Simulation summary

Within PBEsol ΔSCF on HSE06 geometries, a Zr atom (bonded to 6 O at 2.08 to 2.45 Å and 1 F at 2.16 Å; bonded to the added F; 1.8 Å into the orthorhombic Hf0.5Zr0.5O2 from the interface) at an O vacancy with added F (charge -1; 0.7 Å into the orthorhombic Hf0.5Zr0.5O2 from the interface) in a stack of (100)-oriented orthorhombic Hf0.5Zr0.5O2 on amorphous SiO2 (remark: atoms' shifts narrowly missed their lab check; one small model of the interface; the alloy is an ordered stand-in) is found to have a core-level Zr 3d binding-energy shift (relative to the mean line inside the orthorhombic Hf0.5Zr0.5O2 without the defect) of -1.80 eV, an initial-state part of the Zr 3d shift (relative to the mean line inside the orthorhombic Hf0.5Zr0.5O2 without the defect) of -1.08 eV and a final-state (screening) part of the Zr 3d shift (relative to the mean line inside the orthorhombic Hf0.5Zr0.5O2 without the defect) of -0.72 eV.